Relaxed structures from a DFT study of SiH2Cl adsorbed on Si-terminated TaSi2(10-12) precovered with 9.2 Cl per nm²

They can include metastable forms and reference structures, such as a clean host or a free molecule. Learned potentials proposed many of the starting structures, and made any amorphous part.

A slab (Cl15H2Si61Ta27), relaxed in rev-vdW-DF2 with the first 45 atoms held:
105
Lattice="14.3049 0 0 -4.6427 10.6756 0 0 0 25" pbc="T T F"
Si 10.787 1.638 6
Si 6.519 2.264 6.038
Si -0.298 5.197 6
Si 9.74 5.822 6.038
Si 2.923 8.755 6
Si -1.344 9.381 6.038
Si 13.721 0.529 6.488
Si 2.636 4.087 6.488
Si 5.857 7.646 6.488
Ta 8.317 0.564 6.88
Si 4.068 1.101 6.86
Ta 11.538 4.123 6.88
Si 7.289 4.66 6.86
Ta 0.454 7.681 6.88
Si 10.509 8.218 6.86
Ta 0.257 3.004 7.31
Ta 3.478 6.563 7.31
Ta 6.698 10.121 7.31
Ta 1.67 0.107 7.74
Ta 4.891 3.665 7.74
Ta 8.112 7.224 7.74
Si 9.069 3.049 7.759
Si -2.015 6.607 7.759
Si 1.205 10.166 7.759
Si 12.182 1.921 8.132
Si 1.098 5.48 8.132
Si 4.319 9.038 8.132
Si 6.761 2.045 8.581
Si 2.493 2.671 8.62
Si 9.981 5.604 8.581
Si 5.714 6.229 8.62
Si -1.103 9.162 8.581
Si 8.935 9.788 8.62
Si 9.695 0.936 9.069
Si -1.389 4.494 9.069
Si 1.831 8.053 9.069
Si 0.042 1.508 9.442
Si 3.263 5.067 9.442
Si 6.483 8.625 9.442
Ta 4.291 0.971 9.461
Ta 7.512 4.53 9.461
Ta 10.733 8.088 9.461
Ta 10.536 3.411 9.891
Ta -0.548 6.97 9.891
Ta 2.672 10.528 9.891
Ta 11.958 0.497 10.291
Si 5.047 3.479 10.344
Ta 0.873 4.075 10.274
Ta 4.097 7.627 10.312
Si -2.796 10.561 10.329
Si 8.284 7.011 10.352
Si 8.176 2.323 10.677
Si 11.382 5.874 10.683
Si 0.282 9.43 10.661
Si 4.925 10.225 11.131
Si 2.703 2.435 11.249
Si 1.723 6.64 11.189
Si 9.174 9.526 11.224
Si 12.761 3.068 11.285
Si 5.865 5.998 11.309
Si 5.671 1.366 11.719
Si 8.864 4.876 11.67
Si -2.237 8.487 11.807
Ta 6.753 8.581 11.947
Ta 0.257 1.369 11.991
Ta 3.44 4.923 11.999
Si 10.37 1.945 12.107
Si -0.759 5.4 12.116
Si 2.409 9.029 12.053
Ta 3.362 0.205 12.427
Ta 6.565 3.746 12.488
Ta 9.744 7.275 12.551
Ta 7.954 0.827 12.752
Si 1.097 3.71 12.836
Ta 11.107 4.527 12.819
Ta 0.1 7.987 12.776
Si 12.02 0.398 12.915
Si 4.439 8.126 12.921
Si 4.087 2.736 13.299
Si 7.323 6.379 13.273
Si -3.673 9.992 13.277
Si 0.958 10.317 13.596
Si 8.943 3.038 13.682
Si -2.099 6.8 13.666
Si 1.151 5.784 13.778
Si 5.323 10.197 13.895
Si 13.522 1.791 14.234
Cl 3.889 6.35 14.153
Cl 9.679 5.645 14.61
Cl 9.397 8.812 14.655
Cl -2.125 10.374 14.842
Cl 12.375 3.55 14.858
Cl 6.217 3.805 14.889
Cl 6.87 0.655 15.043
Cl 0.674 8.636 15.191
Cl 6.854 6.834 15.286
H 1.915 2.569 15.559
Si 3.373 2.876 15.574
Cl 9.266 2.754 15.746
Cl 1.068 5.491 15.849
Cl -2.084 7.005 15.755
Cl 5.637 9.926 15.941
H 3.615 4.242 16.095
Cl -0.472 1.107 16.161
Cl 4.241 1.58 16.944

A slab (Cl15H2Si61Ta27), relaxed in rev-vdW-DF2 with the first 45 atoms held:
105
Lattice="14.3049 0 0 -4.6427 10.6756 0 0 0 25" pbc="T T F"
Si 10.787 1.638 6
Si 6.519 2.264 6.038
Si -0.298 5.197 6
Si 9.74 5.822 6.038
Si 2.923 8.755 6
Si -1.344 9.381 6.038
Si 13.721 0.529 6.488
Si 2.636 4.087 6.488
Si 5.857 7.646 6.488
Ta 8.317 0.564 6.88
Si 4.068 1.101 6.86
Ta 11.538 4.123 6.88
Si 7.289 4.66 6.86
Ta 0.454 7.681 6.88
Si 10.509 8.218 6.86
Ta 0.257 3.004 7.31
Ta 3.478 6.563 7.31
Ta 6.698 10.121 7.31
Ta 1.67 0.107 7.74
Ta 4.891 3.665 7.74
Ta 8.112 7.224 7.74
Si 9.069 3.049 7.759
Si -2.015 6.607 7.759
Si 1.205 10.166 7.759
Si 12.182 1.921 8.132
Si 1.098 5.48 8.132
Si 4.319 9.038 8.132
Si 6.761 2.045 8.581
Si 2.493 2.671 8.62
Si 9.981 5.604 8.581
Si 5.714 6.229 8.62
Si -1.103 9.162 8.581
Si 8.935 9.788 8.62
Si 9.695 0.936 9.069
Si -1.389 4.494 9.069
Si 1.831 8.053 9.069
Si 0.042 1.508 9.442
Si 3.263 5.067 9.442
Si 6.483 8.625 9.442
Ta 4.291 0.971 9.461
Ta 7.512 4.53 9.461
Ta 10.733 8.088 9.461
Ta 10.536 3.411 9.891
Ta -0.548 6.97 9.891
Ta 2.672 10.528 9.891
Ta 11.958 0.497 10.291
Si 5.047 3.479 10.344
Ta 0.873 4.075 10.274
Ta 4.097 7.627 10.312
Si -2.796 10.561 10.329
Si 8.285 7.011 10.352
Si 8.176 2.322 10.677
Si 11.382 5.874 10.683
Si 0.282 9.43 10.661
Si 4.926 10.226 11.132
Si 1.724 6.641 11.189
Si 9.174 9.526 11.223
Si 2.703 2.435 11.25
Si 12.761 3.067 11.284
Si 5.864 5.998 11.31
Si 5.672 1.366 11.719
Si 8.864 4.876 11.67
Si -2.237 8.487 11.807
Ta 6.754 8.581 11.946
Ta 0.256 1.368 11.991
Ta 3.439 4.923 11.999
Si 10.37 1.945 12.107
Si -0.758 5.4 12.116
Si 2.408 9.03 12.053
Ta 3.362 0.205 12.427
Ta 6.565 3.746 12.489
Ta 9.744 7.275 12.551
Ta 7.954 0.827 12.753
Si 1.098 3.709 12.835
Ta 11.107 4.526 12.819
Ta 0.1 7.988 12.776
Si 12.02 0.398 12.914
Si 4.44 8.134 12.922
Si 4.088 2.737 13.3
Si 7.323 6.38 13.273
Si -3.674 9.991 13.278
Si 0.957 10.318 13.597
Si 8.943 3.037 13.682
Si -2.099 6.799 13.666
Si 1.153 5.785 13.775
Si 5.325 10.201 13.898
Si 13.523 1.79 14.236
Cl 3.891 6.355 14.153
Cl 9.68 5.644 14.611
Cl 9.396 8.81 14.656
Cl -2.127 10.373 14.843
Cl 12.376 3.547 14.858
Cl 6.216 3.804 14.889
Cl 6.87 0.654 15.044
Cl 0.672 8.637 15.191
Cl 6.855 6.833 15.286
H 1.911 2.568 15.554
Si 3.369 2.873 15.572
Cl 9.267 2.753 15.747
Cl 1.072 5.492 15.847
Cl -2.082 7.004 15.755
Cl 5.638 9.925 15.943
H 3.613 4.237 16.098
Cl -0.476 1.105 16.162
Cl 4.236 1.574 16.941

A slab (Cl15H2Si61Ta27), relaxed in rev-vdW-DF2 with the first 45 atoms held:
105
Lattice="14.3049 0 0 -4.6427 10.6756 0 0 0 25" pbc="T T F"
Si 10.787 1.638 6
Si 6.519 2.264 6.038
Si -0.298 5.197 6
Si 9.74 5.822 6.038
Si 2.923 8.755 6
Si -1.344 9.381 6.038
Si 13.721 0.529 6.488
Si 2.636 4.087 6.488
Si 5.857 7.646 6.488
Ta 8.317 0.564 6.88
Si 4.068 1.101 6.86
Ta 11.538 4.123 6.88
Si 7.289 4.66 6.86
Ta 0.454 7.681 6.88
Si 10.509 8.218 6.86
Ta 0.257 3.004 7.31
Ta 3.478 6.563 7.31
Ta 6.698 10.121 7.31
Ta 1.67 0.107 7.74
Ta 4.891 3.665 7.74
Ta 8.112 7.224 7.74
Si 9.069 3.049 7.759
Si -2.015 6.607 7.759
Si 1.205 10.166 7.759
Si 12.182 1.921 8.132
Si 1.098 5.48 8.132
Si 4.319 9.038 8.132
Si 6.761 2.045 8.581
Si 2.493 2.671 8.62
Si 9.981 5.604 8.581
Si 5.714 6.229 8.62
Si -1.103 9.162 8.581
Si 8.935 9.788 8.62
Si 9.695 0.936 9.069
Si -1.389 4.494 9.069
Si 1.831 8.053 9.069
Si 0.042 1.508 9.442
Si 3.263 5.067 9.442
Si 6.483 8.625 9.442
Ta 4.291 0.971 9.461
Ta 7.512 4.53 9.461
Ta 10.733 8.088 9.461
Ta 10.536 3.411 9.891
Ta -0.548 6.97 9.891
Ta 2.672 10.528 9.891
Ta 11.963 0.509 10.31
Si 5.044 3.45 10.327
Ta 0.873 4.085 10.297
Si 8.285 7.018 10.33
Ta 4.092 7.631 10.309
Si -2.769 10.579 10.341
Si 8.18 2.308 10.678
Si 11.387 5.866 10.695
Si 0.295 9.436 10.671
Si 4.922 10.226 11.13
Si 2.702 2.429 11.245
Si 9.155 9.547 11.237
Si 12.737 3.041 11.258
Si 5.902 6.009 11.263
Si 1.658 6.619 11.311
Si -2.23 8.473 11.649
Si 8.909 4.912 11.692
Si 5.639 1.378 11.808
Ta 0.271 1.376 11.944
Ta 6.757 8.57 11.939
Ta 3.478 4.95 12.022
Si 10.364 1.968 12.149
Si -0.786 5.534 12.089
Si 2.406 9.031 12.1
Ta 6.582 3.765 12.388
Ta 9.802 7.308 12.437
Ta 3.339 0.147 12.559
Ta 7.996 0.869 12.793
Ta 11.117 4.434 12.839
Ta -0.013 8.113 12.819
Si 0.616 3.757 12.868
Si 4.449 8.033 12.858
Si 11.985 0.368 12.955
Si -3.768 9.903 13.216
Si 4.192 2.868 13.255
Si 7.416 6.375 13.265
Si 8.806 3.23 13.598
Si -2.188 6.698 13.684
Si 1.191 10.364 13.709
Si 5.307 10.036 13.829
Si 13.583 1.602 14.23
Si 1.908 5.062 14.207
Cl 4.232 6.347 14.189
H 9.462 7.311 14.36
Cl 3.057 1.631 14.683
Cl -1.43 9.231 14.663
Cl 12.417 3.328 14.848
Cl 5.734 3.399 14.825
Cl 1.147 7.019 14.839
Si 9.425 8.808 14.934
Cl 9.702 4.6 15.053
H 7.989 9.114 15.102
Cl 8.47 1.709 15.247
Cl 7.087 6.401 15.368
Cl -1.904 6.36 15.756
Cl 1.312 10.35 15.808
Cl 5.538 9.6 15.871
Cl 2.302 4.419 16.143
Cl -0.179 1.083 16.164
Cl 10.187 8.511 16.821

A slab (Cl15H2Si61Ta27), relaxed in rev-vdW-DF2 with the first 45 atoms held:
105
Lattice="14.3049 0 0 -4.6427 10.6756 0 0 0 25" pbc="T T F"
Si 10.787 1.638 6
Si 6.519 2.264 6.038
Si -0.298 5.197 6
Si 9.74 5.822 6.038
Si 2.923 8.755 6
Si -1.344 9.381 6.038
Si 13.721 0.529 6.488
Si 2.636 4.087 6.488
Si 5.857 7.646 6.488
Ta 8.317 0.564 6.88
Si 4.068 1.101 6.86
Ta 11.538 4.123 6.88
Si 7.289 4.66 6.86
Ta 0.454 7.681 6.88
Si 10.509 8.218 6.86
Ta 0.257 3.004 7.31
Ta 3.478 6.563 7.31
Ta 6.698 10.121 7.31
Ta 1.67 0.107 7.74
Ta 4.891 3.665 7.74
Ta 8.112 7.224 7.74
Si 9.069 3.049 7.759
Si -2.015 6.607 7.759
Si 1.205 10.166 7.759
Si 12.182 1.921 8.132
Si 1.098 5.48 8.132
Si 4.319 9.038 8.132
Si 6.761 2.045 8.581
Si 2.493 2.671 8.62
Si 9.981 5.604 8.581
Si 5.714 6.229 8.62
Si -1.103 9.162 8.581
Si 8.935 9.788 8.62
Si 9.695 0.936 9.069
Si -1.389 4.494 9.069
Si 1.831 8.053 9.069
Si 0.042 1.508 9.442
Si 3.263 5.067 9.442
Si 6.483 8.625 9.442
Ta 4.291 0.971 9.461
Ta 7.512 4.53 9.461
Ta 10.733 8.088 9.461
Ta 10.536 3.411 9.891
Ta -0.548 6.97 9.891
Ta 2.672 10.528 9.891
Ta 11.954 0.517 10.283
Ta 0.865 4.023 10.269
Si 8.298 7.018 10.328
Ta 4.094 7.624 10.316
Si -2.821 10.566 10.303
Si 5.059 3.459 10.357
Si 8.143 2.321 10.666
Si 11.397 5.883 10.672
Si 0.299 9.43 10.707
Si 9.147 9.557 11.146
Si 12.802 3.101 11.199
Si 5.963 5.997 11.247
Si 2.681 2.43 11.26
Si 1.674 6.671 11.266
Si 4.952 10.22 11.311
Si -2.192 8.44 11.584
Si 5.65 1.353 11.662
Si 8.835 4.952 11.79
Ta 0.295 1.37 11.986
Si 10.275 1.884 12.019
Ta 3.508 4.985 11.995
Ta 6.747 8.529 12.042
Si 2.497 9.075 12.135
Si -0.76 5.502 12.17
Ta 3.36 0.161 12.418
Ta 9.841 7.323 12.434
Ta 6.52 3.717 12.54
Ta 7.891 0.98 12.804
Si 1.198 4.396 12.829
Ta 11.159 4.464 12.761
Si 4.192 7.615 12.923
Ta -0.009 8.073 12.928
Si 12.269 1.734 13.157
Si -3.73 9.765 13.169
Si 4.087 2.76 13.296
Si 7.463 6.484 13.294
Si 8.973 3.242 13.565
Si 8.22 10.219 13.726
Si 1.134 10.28 13.705
Si -2.203 6.75 13.766
Cl 0.81 2.66 14.131
H 3.407 0.286 14.282
Si 3.083 5.899 14.3
Si 5.681 8.928 14.286
Si -1.79 9.332 14.499
Cl 6.58 2.155 14.621
Cl 6.341 5.236 14.668
H -0.261 8.706 14.668
Cl 9.232 0.064 14.849
Cl 12.17 3.233 14.808
Cl 1.191 6.87 14.87
Cl 9.032 6.956 14.889
Cl 3.664 2.645 15.38
Cl 9.145 3.667 15.617
Cl -2.084 6.293 15.843
Cl 1.41 10.114 15.811
Cl 8.444 10.401 15.835
Cl 5.913 8.205 16.198
Cl 3.626 5.767 16.288
Cl -2.084 9.67 16.512

A slab (Cl14Si60Ta27), relaxed in rev-vdW-DF2 with the first 45 atoms held:
101
Lattice="14.3049 0 0 -4.6427 10.6756 0 0 0 25" pbc="T T F"
Si 10.787 1.638 6
Si 6.519 2.264 6.038
Si -0.298 5.197 6
Si 9.74 5.822 6.038
Si 2.923 8.755 6
Si -1.344 9.381 6.038
Si 13.721 0.529 6.488
Si 2.636 4.087 6.488
Si 5.857 7.646 6.488
Ta 8.317 0.564 6.88
Si 4.068 1.101 6.86
Ta 11.538 4.123 6.88
Si 7.289 4.66 6.86
Ta 0.454 7.681 6.88
Si 10.509 8.218 6.86
Ta 0.257 3.004 7.31
Ta 3.478 6.563 7.31
Ta 6.698 10.121 7.31
Ta 1.67 0.107 7.74
Ta 4.891 3.665 7.74
Ta 8.112 7.224 7.74
Si 9.069 3.049 7.759
Si -2.015 6.607 7.759
Si 1.205 10.166 7.759
Si 12.182 1.921 8.132
Si 1.098 5.48 8.132
Si 4.319 9.038 8.132
Si 6.761 2.045 8.581
Si 2.493 2.671 8.62
Si 9.981 5.604 8.581
Si 5.714 6.229 8.62
Si -1.103 9.162 8.581
Si 8.935 9.788 8.62
Si 9.695 0.936 9.069
Si -1.389 4.494 9.069
Si 1.831 8.053 9.069
Si 0.042 1.508 9.442
Si 3.263 5.067 9.442
Si 6.483 8.625 9.442
Ta 4.291 0.971 9.461
Ta 7.512 4.53 9.461
Ta 10.733 8.088 9.461
Ta 10.536 3.411 9.891
Ta -0.548 6.97 9.891
Ta 2.672 10.528 9.891
Ta 11.96 0.497 10.293
Si 5.042 3.468 10.329
Ta 0.856 4.083 10.265
Ta 4.093 7.63 10.309
Si -2.792 10.562 10.338
Si 8.282 7.009 10.354
Si 8.18 2.323 10.686
Si 11.383 5.878 10.691
Si 0.268 9.436 10.68
Si 2.679 2.422 11.145
Si 4.931 10.227 11.134
Si 1.716 6.639 11.196
Si 9.174 9.52 11.235
Si 12.754 3.066 11.289
Si 5.856 6 11.298
Si 5.678 1.373 11.697
Si 8.864 4.877 11.655
Si -2.235 8.501 11.844
Ta 0.253 1.366 11.989
Ta 3.43 4.905 11.986
Ta 6.748 8.566 11.953
Si 2.417 9.018 12.035
Si 10.348 1.966 12.148
Si -0.759 5.384 12.127
Ta 6.554 3.749 12.432
Ta 3.355 0.262 12.473
Ta 9.735 7.27 12.564
Ta 7.955 0.807 12.764
Si 1.116 3.671 12.82
Ta 11.09 4.52 12.822
Ta 0.116 7.994 12.823
Si 12.021 0.413 12.913
Si 4.44 8.113 12.921
Si 4.134 2.732 13.213
Si 7.296 6.317 13.296
Si -3.67 10.004 13.302
Si 0.971 10.336 13.543
Si 8.836 3.084 13.689
Si -2.1 6.79 13.666
Si 1.181 5.733 13.76
Si 5.342 10.184 13.886
Cl 3.879 6.341 14.138
Si -0.776 1.817 14.23
Cl 9.699 5.657 14.609
Cl 9.399 8.817 14.681
Cl 5.587 3.446 14.813
Cl 12.317 3.526 14.871
Cl -2.116 10.45 14.892
Cl 6.866 0.52 15.077
Cl 0.698 8.463 15.215
Cl 6.809 6.573 15.343
Cl 9.059 2.845 15.778
Cl 1.24 5.282 15.811
Cl -2.065 6.963 15.757
Cl 5.687 9.886 15.925
Cl -0.357 1.2 16.156
